Computed values

## Cd4TeSe3 [P-4m2, tetragonal]
HSE06 results
calculated least direct gap: 1.35 eV
calculated band gap with spin-orbit coupling: 1.12 eV

## FeF3 [Pnma, orthorhombic]
r²SCAN+U results
calculated least direct gap: 3.84 eV

## LaAl2PBr6 [P2/c, monoclinic]
r²SCAN+rVV10 results
calculated least direct gap: 2.93 eV

## TiCF7 [P1, triclinic]
r²SCAN+U+rVV10 results
calculated least direct gap: 4.75 eV

## Sr2IrSiSe6 [P2_1, monoclinic]
r²SCAN results
calculated least direct gap: 0.45 eV

## CrTc2O2F7 [C2/c, monoclinic]
HSE06 results
calculated least direct gap: 2.34 eV
density: 4.29 g/cm³
energy above competing phases: 2 meV/atom

## ZrNSe [P21/m]
HSE06 results
calculated least direct gap: 1.25 eV
calculated band gap with spin-orbit coupling: 1.12 eV

## K2Se2O7 [C2/c, monoclinic]
HSE06 results
calculated least direct gap: 5.52 eV
density: 3.05 g/cm³
energy above competing phases: -31 meV/atom